First-principles data

crystal  symmetry  system  method  remark  result
Ga3P2As  P3m1  Ge substituting for Ga (site 4 of 6), 1 in 18  GGA-PBEsol  doubtful  M<sub>tot</sub> per cell 0.248 Bohr magnetons; maximum spin magnetic moment on a single atom 0.035 Bohr magnetons
La3Cu4Al4  I-42m  Au substituting for Cu, 1 in 12  r²SCAN  -  lattice parameter along the a axis 7.717 Å; c lattice constant 7.719 Å; doped-site bond distance d<sub>avg</sub>, averaged over the 4 nearest neighbours 2.602 Å; relative change in volume per atom 0.857 %
HgZn<sub>2</sub>Te<sub>3</sub>  I-4m2  -  HSE12  -  computed smallest direct gap 1.521 eV; direction-averaged hole mass m<sub>h</sub> (harmonic mean) 0.203 m0
PdAu<sub>4</sub>Al  Amm2  (010) face, 6.0 Å thin film  GGA-PBEsol  doubtful  workfunction 4.9 eV
La<sub>3</sub>Fe<sub>2</sub>Sb<sub>3</sub>O<sub>14</sub>  R-3m  -  SevenNet-0 (machine-learned potential)  -  c<sub>44</sub> 57.83 GPa; highest Γ-point phonon frequency of the simulation cell 670.3 cm-1; Hill-averaged Poisson ratio 0.311; longitudinal sound velocity v<sub>l</sub> (polycrystalline) 6.031 km s⁻¹; transverse elastic wave velocity in the polycrystal 3.157 km s⁻¹; Debye characteristic temperature from elastic data 440.4 K
Zr<sub>3</sub>Co<sub>4</sub>Ge<sub>2</sub>Si<sub>2</sub>  Immm  V<sub>Zr</sub><sup>0</sup> (12-fold site), 33-site supercell  optB88-vdW  -  DOS near E<sub>F</sub> (about ±0.4 eV) 0.797 states/eV per atom
SrCa4Au2  -  (001) film, about 8 Å thick (on the ordered crystal's own axes)  AM05  -  workfunction 1.3 eV
Sr2OI2  Ibam  Te substituting for I, 1 in 12  MACE-MPA-0+D3(BJ) (machine-learned potential)  -  substitution energy 1.4 eV
SrCo<sub>2</sub>N<sub>2</sub>  I4/mcm  (100) face, 12.0 Å thin film  r²SCAN  -  workfunction 3.3 eV
germanium(IV) sulfide  I-42d  Ni<sub>Ge</sub>, substituted fraction x = 1/10  GGA-PBEsol  -  M<sub>tot</sub> per cell 2 Bohr magnetons; maximum spin magnetic moment on a single atom 0.739 Bohr magnetons
Hf<sub>2</sub>AlN MAX phase  -  (10-10) face, 13.7 Å thin film  PET-OMat-S (machine-learned potential)  -  surface energy γ 2.2 J m⁻²
SnSi2Ge3  P21  Al substituting for Sn, 1 in 4  GGA-PBEsol  doubtful  substitution energy 0.1 eV
nickel cobaltite  I4<sub>1</sub>/amd  -  BEEF-vdW  -  DOS near E<sub>F</sub> (about ±0.4 eV) 0.515 states/eV per atom; spin polarization near the Fermi level -72.37 %; maximum spin magnetic moment on a single atom 1.326 Bohr magnetons
Al<sub>5</sub>NP<sub>4</sub>  I-4  P<sub>Al</sub><sup>0</sup> (next to 4 P), pure-element reservoirs, 30-atom supercell  vdW-DF-cx  doubtful: it includes the strain energy of another functional's geometry  defect formation energy 2.9 eV
Y<sub>4</sub>FeZn<sub>3</sub>  P4/mmm  Zn<sub>Fe</sub><sup>0</sup>, pure-element reservoirs, 32-atom supercell  GGA-PBEsol  -  defect formation energy -1.1 eV
MgMo<sub>4</sub>Ir<sub>5</sub>  P4/mmm  (110) face, 7.8 Å thin film  DFT-LDA  doubtful: it includes the strain energy of another functional's geometry  surface energy γ 3.5 J m⁻²
Y<sub>5</sub>ScN<sub>6</sub>  C2/m  In<sub>Y</sub> (site 3 of 3), substituted fraction x = 1/15  r²SCAN  -  lattice parameter along the a axis 5.911 Å; length of lattice vector b 10.24 Å; c lattice constant 5.900 Å; doped-site bond distance d<sub>avg</sub>, averaged over the 6 nearest neighbours 2.433 Å; relative change in volume per atom -0.783 %
Ag<sub>3</sub>PdAu<sub>2</sub>Sn<sub>8</sub>  Pm  -  PET-MAD-S 1.6 (machine-learned potential)  -  formation enthalpy -0.1 eV atom⁻¹
Ti<sub>5</sub>Ru<sub>6</sub>Al  Immm  -  AM05  -  DOS near E<sub>F</sub> (about ±0.4 eV) 0.357 states/eV per atom
Ti<sub>2</sub>RhSi<sub>2</sub>  P4/mbm  V<sub>Rh</sub><sup>0</sup>, pure-element reservoirs, 30-atom supercell  DFT-LDA  doubtful: it includes the strain energy of another functional's geometry  defect formation energy 3.8 eV
tin arsenide  -  (10-10) slab, t ≈ 10 Å, outermost As atoms replaced with Au  r²SCAN  -  workfunction 4.3 eV
SrPtGa<sub>3</sub>  Cmcm  (100) face, 6.3 Å thin film  rev-vdW-DF2  -  workfunction 4.2 eV
CaScSe<sub>2</sub>  P4/nmm  (100) face, 9.9 Å thin film  vdW-DF3-opt2  doubtful  DOS near E<sub>F</sub> (about ±0.2 eV) 0.650 states/eV per atom
HfGa2Al3  P-4m2  -  GGA-PBEsol  -  V/N 18 Å^3/atom